Calculated properties

Calculations on Li3Ba2NbN4 (space group C2/c) with r²SCAN yield a volume of 15.4 Å3/atom.
Calculations on tetragonal Sr$_2$ScO$_3$Cl (space group No. 129) with r²SCAN yield a volume of 16.8 Å3/atom.